Simulation summary

| Formula | Symmetry | Method | Average volume per atom [Å3/atom] |
|---|---|---|---|
| La2Ni2Zn | C2/m | DFT-r2SCAN | 20.3 |